Computed values

Q: What does DFT-r2SCAN give for Br$_{N}$ in orthorhombic Si$_2$CN$_4$ (Aea2) (at the 8b Wyckoff position with 1 C nearest neighbours, average distance 1.21 Å)?
A: The Br–C nearest-neighbour bond length for charge +2 is 1.74 angstrom, the off-center displacement of Br (charge state +2) is 1.68 angstrom, the Br–Si nearest-neighbour bond length for charge 0 is 2.21 angstrom and the off-center displacement of Br (charge state 0) is 0.82 angstrom.